DFT results

Calculations on TaCrPt$_{6}$ (P$\bar{6}$m2) with GGA-PBEsol yield a V/N of 15 Å³/atom.
Calculations on C4H8N2O2Se (P-1) (+1% biaxial strain in the (010) plane) with rVV10 yield a V/N of 10 Å³/atom.
Calculations on Ti$_{2}$HfS$_{4}$Se$_{2}$ (Cm) (at p = 4 GPa) with OFR2 yield a density of states N(E) averaged over approximately E$_{F}$ ± 0.2 eV of 0.133 states/eV per atom.
With GGA-PBEsol, we obtain for Na$_{2}$CdSTe (P3m1) a lowest ω$_{opt}$(Γ) (< 0 if imaginary) of 75.85 cm-1.
With HSE06 hybrid DFT, we obtain for BaLaFe$_{4}$O$_{7}$ (I$\bar{4}$) a net magnetization of 1.3 Bohr magnetons per atom.
Calculations on Na$_{4}$C$_{4}$P$_{3}$N (Fmm2) (ordered C2 structure) with HSE06 hybrid DFT yield an a of 8.762 Å, a unit cell dimension b of 10.55 Å, a lattice constant c of 12.22 Å, a density of 1.452 g/cm3 and an average distance from each atom to its closest neighbor of 1.837 Å.
With r2SCAN meta-GGA, we obtain for MoSi$_{2}$ (P6$_{4}$22) (constrained to the TaSi$_{2}$ lattice) a median energy of optical transitions of 2.649 eV.
With GLLB-SC, we obtain for As$_{4}$S$_{2}$TeSeCl$_{4}$ (Cm) an electron band mass of 0.51 m_0.
Calculations on HfNbSe2Te2 (Cm) with DFT-LDA (remark: doubtful: it includes the strain energy of another functional's geometry) yield a heat of formation of -0.8 eV atom⁻¹.
With HISS, we obtain for Nb$_{6}$Mo$_{5}$Ni (Immm) a V/N of 16 Å³/atom.
With r²SCAN+D3(BJ), we obtain for Hf$_{4}$SnS$_{9}$Se (P3m1) (at p = 8 GPa) a V/N of 20 Å³/atom.
Calculations on HfTiSi (P4/nmm) with HISS (remark: without LO-TO splitting) yield a highest optical phonon frequency at Γ of 386 cm-1.
With DFT-LDA, we obtain for PuCo$_{2}$ (Fd$\bar{3}$m) (remark: doubtful: the cell is unstable against strain in DFT) a shear modulus (VRH average) of 59.75 GPa, a Hill-averaged Young's modulus of 159.9 GPa, an elastic tensor component C$_{11}$ of 225.5 GPa, an elastic tensor component C$_{12}$ of 133.6 GPa, an elastic tensor component C$_{44}$ of 71.21 GPa and a Poisson's ratio (Hill) of 0.338.
Calculations on TiSnO$_{4}$ (P2$_{1}$2$_{1}$2$_{1}$) (constrained to the TiVO$_{4}$ lattice) with GGA-PBEsol (remark: doubtful: the cells may differ in a second way, such as a distortion that only some of them made, so their differences needn't come from the stated change) yield an average distance from each atom to its closest neighbor of 1.907 Å and a ⟨d$_{NN}$⟩ (Sn site, 6-fold coordination) of 2.033 Å.
With vdW-DF-cx, we obtain for HgZn5S4Te2 (R3) a heat of formation of -0.6 eV atom⁻¹.
Calculations on CoPtF$_{6}$ (P$\bar{3}$1c) with MACE-MPA-0 (machine-learned potential) yield an elastic tensor component C$_{44}$ of 30.78 GPa, a Poisson's ratio (Hill) of 0.278, a polycrystalline longitudinal sound velocity of 3.675 km/s, a polycrystalline transverse sound velocity of 2.038 km/s and an elastic-constant Debye temperature T$_{D}$ of 287.9 K.
Calculations on Cr$_{4}$ZrSe$_{8}$ (P$\bar{3}$m1) (biaxially strained by +1.5% in the (0001) plane) with r2SCAN meta-GGA yield a net magnetization of 0.9 Bohr magnetons per atom.
Calculations on SrRuO3 (Pnma) with r2SCAN meta-GGA yield a longest center-to-vertex distance in the O coordination polyhedron of 1.989 Å.
Calculations on Li$_{2}$CeN$_{2}$ (P$\bar{3}$m1) with RPA@r²SCAN yield a heat of formation of -1.1 eV atom⁻¹.
Calculations on NpRh$_{2}$Ge$_{2}$ (I4/mmm) (+4.5% strain along [001], no Poisson relaxation) with DFT-LDA yield a net magnetization of 0.8 Bohr magnetons per atom.
Calculations on MgCd$_{3}$Se$_{3}$Te (Pmm2) with GGA-PBEsol yield a V/N of 23 Å³/atom.
With vdW-DF-C09, we obtain for BaNiPb$_{3}$ (I4mm) (constrained to the BaPdPb$_{3}$ lattice) a density of states N(E) averaged over approximately E$_{F}$ ± 0.2 eV of 0.401 states/eV per atom.
With SevenNet-l3i5 (machine-learned potential), we obtain for Ti$_{2}$Al$_{7}$ (Fmmm) (remark: without LO-TO splitting) a highest optical phonon frequency at Γ of 537 cm-1.
With r2SCAN meta-GGA, we obtain for a 2D form of CrOCl a net magnetization of 1.0 Bohr magnetons per atom.